First-principles data

When neutral nickel on the platinum site (NiPt) (5-fold site) in NiPt$_3$Ca$_2$Ge$_4$ (P$\bar{4}$m2) (30 atoms per supercell, pure elements as reference) is calculated with r2SCAN+rVV10, the E$_{form}$ is 0.67 eV. When Ta2WS5Se (Cm) is calculated with r2SCAN+rVV10, the DOS near E$_F$ (about ±0.2 eV) is 0.535 states/eV per atom. When a neutral H interstitial in Heusler NbCo2Al (Fm-3m) (32-atom cell, from the pure elements) is calculated with DFT-r2SCAN, the E$_{form}$ is 0.39 eV. When the CuCd$_2$P$_2$O$_8$(0 0 1) surface (P$\bar{1}$) (13.0 Å thin film) is calculated with DFT-HSE06, the electron affinity (EA) is 3.88 eV.